A neutral O vacancy in CuCrO2 in Cmcm (32-atom cell, from the pure elements) was studied in HSE06 (remark: doubtful: it includes the strain energy of another functional's geometry), where its formation energy E_f equals 4.9 eV.